According to GW (G0W0 from HSE06), SbN9 (R-3) (external pressure of 2 GPa) has a strong-absorption onset (α = 10 μm⁻¹) of 5.604 eV, a reflectivity at 589 nm of 12.51 %, an index of refraction at 589 nm of 2.094, a k at 589 nm of 0.000, an index of refraction at 193 nm of 3.588 and a k at 193 nm of 1.407.
At the r2SCAN+rVV10 level, BTe (Fmm2) shows a strong-absorption onset (α = 10 μm⁻¹) of 3.127 eV, a reflectivity at 589 nm of 27.69 %, an index of refraction at 589 nm of 3.221, a k at 589 nm of 0.000, an index of refraction at 193 nm of 1.841 and a k at 193 nm of 2.690.
At the r2SCAN+rVV10 level, Mg2Ge5ZnO8 (P4mm) (external pressure of 0.5 GPa) shows a strong-absorption onset (α = 10 μm⁻¹) of 3.022 eV, a reflectivity at 589 nm of 21.08 %, an index of refraction at 589 nm of 2.690, a k at 589 nm of 0.129, an index of refraction at 193 nm of 1.700 and a k at 193 nm of 1.219.
According to DFT (r2SCAN), Sr2Ca2Bi2Se (I4/mmm) (external pressure of 4 GPa) has a strong-absorption onset (α = 10 μm⁻¹) of 1.619 eV, a reflectivity at 589 nm of 35.72 %, an index of refraction at 589 nm of 3.725, a k at 589 nm of 0.925, an index of refraction at 193 nm of 1.127 and a k at 193 nm of 1.707.
At the DFT (r2SCAN) level, AgGaSO (P1) (ordered, space group P1, 60% unlike pairs) (remark: doubtful: a label or description may not fit the structure that was computed) shows a strong-absorption onset (α = 10 μm⁻¹) of 2.981 eV, a reflectivity at 589 nm of 18.78 %, an index of refraction at 589 nm of 2.515, a k at 589 nm of 0.173, an index of refraction at 193 nm of 2.335 and a k at 193 nm of 1.271.
At the Hartree-Fock level, Ba3PbO4 (Amm2) shows a strong-absorption onset (α = 10 μm⁻¹) of 9.571 eV, a reflectivity at 589 nm of 7.427 %, an index of refraction at 589 nm of 1.749, a k at 589 nm of 0.000, an index of refraction at 193 nm of 1.890 and a k at 193 nm of 0.000.
According to hybrid DFT (HSE06), Mg2SiO4 (P-3m1) (under uniaxial strain of -2.25% in the [1-100] direction) has a strong-absorption onset (α = 10 μm⁻¹) of 7.797 eV, a reflectivity at 589 nm of 5.418 %, an index of refraction at 589 nm of 1.607, a k at 589 nm of 0.000, an index of refraction at 193 nm of 1.761 and a k at 193 nm of 0.000. Measurements on unstrained Mg2SiO4 (forsterite, Pnma) find a refractive index of 1.66 (at 589 nm).
According to DFT (r2SCAN), Mg4HgSe5 (R-3m) has a strong-absorption onset (α = 10 μm⁻¹) of 2.446 eV, a reflectivity at 589 nm of 28.13 %, an index of refraction at 589 nm of 3.250, a k at 589 nm of 0.162, an index of refraction at 193 nm of 1.970 and a k at 193 nm of 1.798.